Crystal	Space group	System	Method	Remark	Result
amorphous Ga-Zn oxide (Ga:Zn = 2:1)	-	O atom (bonded to 1 Ga and 3 Zn; 3.40 Å from the defect) at interstitial H (charge -1; as H on metal; nearest metals Zn at 1.7 Å, Ga at 1.7 Å, Ga at 2.8 Å, Ga at 3.0 Å and Ga at 3.4 Å)	r2SCAN	such values missed their lab check; a learned potential made the glass; usually not the lowest form at this charge	quadrupole coupling C_Q of ¹⁷O 2.17 MHz; field-gradient asymmetry η 0.77
wurtzite GaN	P63mc	Cd on Ga's site next to interstitial Li, charge 0, atom: N with 3 Ga at 1.93 to 1.95 Å, 1 Li at 1.95 Å and 1 Cd at 2.25 Å, 1.9 Å from the defect	r²SCAN ΔSCF	such values missed their lab check	core-level N 1s binding-energy shift (relative to the perfect crystal) -0.36 eV; initial-state part of the N 1s shift (relative to the perfect crystal) -0.31 eV; final-state (screening) part of the N 1s shift (relative to the perfect crystal) -0.05 eV